DFT results

Within hybrid DFT (HSE06), a (110) slab of AuCu (Pm3̄m, No. 221) (8.6 Å thick film) (remark: doubtful) is found to have a density of states within about 0.2 eV of the Fermi level of 0.301 states/eV per atom. Within DFT (PBEsol), a (110) slab of MgZr₂Pt (around 12 angstroms thick, outermost magnesium swapped out for indium) is found to have a density of states within about 0.2 eV of the Fermi level of 0.751 states/eV per atom. Within HSE03, a (112̄0) slab of Au₂InSn (~8 Å thick, indexed on the ordered crystal's axes, outermost In replaced by Ag) is found to have a density of states within about 0.2 eV of the Fermi level of 0.328 states/eV per atom. VSiSb (P4/nmm, No. 129) was studied in HSE12s, where its density of states within about 0.2 eV of the Fermi level equals 0.117 states/eV per atom. A (112̄0) slab of Mo₂C (around 10 angstroms thick, outermost molybdenum swapped out for chromium) was studied in DFT (r2SCAN), where its density of states within about 0.2 eV of the Fermi level equals 0.632 states/eV per atom, its spin polarisation near the Fermi level equals 12.23 % and its largest spin moment on one atom equals 2.845 μB. Within DFT (PBEsol), Pd₅Ni (P4/mmm, No. 123) is found to have a density of states within about 0.2 eV of the Fermi level of 1.749 states/eV per atom, a spin polarisation near the Fermi level of -37.93 %, a shear modulus (Hill average) of 66.83 GPa, a Young's modulus (Hill average) of 180.8 GPa, an elastic constant C11 of 307.8 GPa and an elastic constant C12 of 126.9 GPa. A (110) slab of BaCaZnIn (F4̄3m, No. 216) (8.3 Å thick film) was studied in DFT (PBEsol), where its density of states within about 0.2 eV of the Fermi level equals 0.854 states/eV per atom. Within SOGGA, a (010) slab of InAuNiSn (C2/m, No. 12) (4.1 Å thick film) is found to have a density of states within about 0.2 eV of the Fermi level of 0.571 states/eV per atom. ScPtNiSn (F4̄3m, No. 216) was studied in DFT (PBEsol), where its density of states within about 0.2 eV of the Fermi level equals 0.580 states/eV per atom, its mean Fermi velocity equals 4.637 10⁵ m/s, its shear modulus (Hill average) equals 29.06 GPa, its Young's modulus (Hill average) equals 82.02 GPa, its elastic constant C11 equals 163.9 GPa and its elastic constant C12 equals 148.8 GPa. The (11-20) surface of Ba2AgSi (R3m) (6.8 Å film) was studied in hybrid DFT (HSE06), where its density of states within about 0.2 eV of the Fermi level equals 0.394 states/eV per atom. A (010) slab of MnB₄ (around 11 angstroms thick, outermost boron swapped out for gallium) was studied in HISS (remark: doubtful), where its density of states within about 0.2 eV of the Fermi level equals 0.089 states/eV per atom. A (100) slab of Y₂PdGe₂ (P4/mbm, No. 127) (13.5 Å thick film) was studied in optB88-vdW, where its density of states within about 0.2 eV of the Fermi level equals 0.579 states/eV per atom. Within DFT (PBEsol), a (001) film of MnAsSe (about 8 Å thick (on the ordered crystal's own axes), with P for the outermost As) is found to have a density of states within about 0.2 eV of the Fermi level of 0.568 states/eV per atom, a spin polarisation near the Fermi level of -6.02 % and a largest spin moment on one atom of 2.320 μB. Within hybrid DFT (HSE06), a (110) slab of Zr₂NbBi (P4/mmm, No. 123) (12.9 Å thick film) is found to have a density of states within about 0.2 eV of the Fermi level of 0.558 states/eV per atom. Within MS-PBEl, TiAu₂Al (Fm3̄m, No. 225) is found to have a density of states within about 0.2 eV of the Fermi level of 0.426 states/eV per atom and a mean Fermi velocity of 4.890 10⁵ m/s. Within DFT (r2SCAN), a (110) slab of Heusler YCu₂In (Fm3̄m, No. 225) (6.9 Å thick film) is found to have a density of states within about 0.2 eV of the Fermi level of 0.550 states/eV per atom. A (100) slab of V₂MnPd₈ (~13 Å thick, indexed on the ordered crystal's axes, outermost Pd replaced by Ag) was studied in HSE12s, where its density of states within about 0.2 eV of the Fermi level equals 0.288 states/eV per atom, its spin polarisation near the Fermi level equals 3.12 % and its largest spin moment on one atom equals 4.593 μB. IrAl₆Si₂ (P6̄2m, No. 189) was studied in mBEEF, where its density of states within about 0.2 eV of the Fermi level equals 0.191 states/eV per atom. The (100) surface of Pd7InGe2 (I4/mmm) (6.0 Å film) was studied in DFT (PBEsol) (remark: doubtful), where its density of states within about 0.2 eV of the Fermi level equals 0.378 states/eV per atom. A (001) slab of Ir₄InSe₈ (F4̄3m, No. 216) (15.9 Å thick film) was studied in MS-PBEl, where its density of states within about 0.2 eV of the Fermi level equals 0.491 states/eV per atom. Within DFT (r2SCAN), an isolated sheet of MnNiSTe (R3m, No. 160) (2-layer slab) (remark: doubtful) is found to have a density of states within about 0.2 eV of the Fermi level of 0.436 states/eV per atom, a spin polarisation near the Fermi level of 38.45 % and a largest spin moment on one atom of 4.093 μB. A (101̄1) slab of Ni₃Sn₂ (R3̄m, No. 166) (8.8 Å thick film) was studied in DFT (PBEsol), where its density of states within about 0.2 eV of the Fermi level equals 0.741 states/eV per atom. Within DFT (PBEsol), a (112̄0) slab of PdCuSn₂ (P3̄m1, No. 164) (8.2 Å thick film) is found to have a density of states within about 0.2 eV of the Fermi level of 0.492 states/eV per atom. A (100) slab of V₅Pd (C2/m, No. 12) (8.9 Å thick film) was studied in DFT (PBEsol), where its density of states within about 0.2 eV of the Fermi level equals 1.145 states/eV per atom.